Computed values

formula  system  theory  highest harmonic vibrational frequency [cm^-1]
uncharged aqueous species [Ru(C6H5O7)(OH)(H2O)2]  octahedral, triplet, ligand bound by 1 alcohol O and 2 carboxyl O, protonated at carboxyl O; ligand, in any protonation state: citrate  B3LYP-D4/C-PCM with no outer waters  3798
[RuI(H2O)5]⁺ cation in water  singlet with an octahedral ligand arrangement  B3LYP-D4/C-PCM with no outer waters  3804
[Cr(C2H3O2)2(H2O)4]⁺ cation in water  octahedral, quartet, ligand bound by 2 carboxyl O; ligand, in any protonation state: acetate  B3LYP-D4/C-PCM with no outer waters  3796
[Cd(C2O4)(OH)(H2O)2]⁻(aq)  distorted trigonal bipyramidal, singlet, ligand bound by 2 carboxyl O; ligand, in any protonation state: oxalate  B3LYP-D4/C-PCM with no outer waters  3830
[Ca(C2O4)(OH)(H2O)6]⁻(aq)  distorted dodecahedral, singlet, ligand bound by 1 carboxyl O; ligand, in any protonation state: oxalate  B3LYP-D4/C-PCM with no outer waters  3848
[Sc(C4H5O6)(H2O)6]²⁺ complex in water  dodecahedral, singlet, ligand bound by 1 alcohol OH and 1 carboxyl O, protonated at alcohol O, carboxyl O and coordinated alcohol O; ligand, in any protonation state: L-tartrate  B3LYP-D4/C-PCM with no outer waters  3833